Formula  Case  Functional  Remark  Equilibrium charge state at E_F = E_VBM of Si [e]  Equilibrium defect charge for the Fermi level at E_C of Si [e]
Se on Si's site near the interface of SiO2 on Si(001)  3.7 Å into the Si from interface 1  DFT-HSE06  one site in one model; shallow levels aren't counted  2  0.00
silicon vacancy (V_Si) in the vicinity of the Si(001)-Si₃N₄ interface  1.2 Å into the Si from interface 1, at a site bonded to 2 N + 2 Si  DFT-r2SCAN  one site in one model; shallow levels aren't counted; the defect moves or rebonds away from this site; includes a wider rearrangement of the stack; its rebonding leaves an atom further out short of a bond  0.00  -1